First-principles data

the gas-phase ligand exchange Ru(acac)2(CO)2 + AlH3 → RuH(acac)(CO)2 + AlH2(acac) (acac: acetylacetonate) was studied in transition-state theory with Eckart tunneling on PBE0-D3(BJ)//ωB97X-D3(BJ) (ωB97X-V for some structures) (remark: not checked against measurements; one step's saddle wasn't found in DFT; overstated, as the saddle lies below the reactants), where its log10 of the rate constant in cm³ molecule⁻¹ s⁻¹ (100 °C, high-pressure limit) equals -9.4, its log10 of the rate constant in cm³ molecule⁻¹ s⁻¹ (200 °C, high-pressure limit) equals -9.6, its log10 of the rate constant in cm³ molecule⁻¹ s⁻¹ (300 °C, high-pressure limit) equals -10.1 and its log10 of the rate constant in cm³ molecule⁻¹ s⁻¹ (400 °C, high-pressure limit) equals -10.5.

the gas-phase formation of WH4Br and SiH3Br from WH3Br2 and SiH4 via ligand exchange was studied in transition-state theory with Eckart tunneling on ωB97M-V//ωB97X-D3(BJ) (remark: not checked against measurements; strong spin-orbit coupling is left out), where its log10 of the rate constant in cm³ molecule⁻¹ s⁻¹ (100 °C, high-pressure limit) equals -23.4, its log10 of the rate constant in cm³ molecule⁻¹ s⁻¹ (200 °C, high-pressure limit) equals -21.3, its log10 of the rate constant in cm³ molecule⁻¹ s⁻¹ (300 °C, high-pressure limit) equals -20.0 and its log10 of the rate constant in cm³ molecule⁻¹ s⁻¹ (400 °C, high-pressure limit) equals -19.0.